Calculated properties

compound	symmetry	case	theory	result
Al2SbAs	F-43m	-	DFT-PBEsol	mass density 3.995 g/cm3; average nearest-neighbor distance 2.529 Å; lattice parameter a 11.86 Å
YCI	-	2D sheet, +1.5% in-plane uniaxial strain perpendicular to the shortest lattice vector	DFT (LDA)	density of states N(E) averaged over approximately EF ± 0.2 eV 0.292 states/eV per atom; total energy per atom referenced to zero strain 1.157 meV atom⁻¹; σ2D (uniaxial, tensile positive) 1.027 N/m